First-principles data

[r²SCAN] Ti (P63/mmc), added Ag atom, having taken the site of one Ti, which it pushed off: magnetic moment of Ag = 0 μB, relaxation volume = 16.2 Å³, shortest Ag-Ti distance = 2.83 Å